| crystal | method | calculated band-gap energy [eV] |
|---|---|---|
| half-Heusler LiCaP | r2SCANh | 2.72 |